Calculated properties

Al(Me-amd)(C2H5) adsorbed on Al-terminated RuAl(100), Me-amd: N,N'-dimethylacetamidinate / rev-vdW-DF2 / longest C-N bond length within the adsorbate: 1.57 Å
Mo((CH3)3CN)(N(CH3)2)2 adsorbed on Mo(110) precovered with 9.1 O per nm², 1.75 nm² cell / rev-vdW-DF2 / longest C-N bond length within the adsorbate: 1.51 Å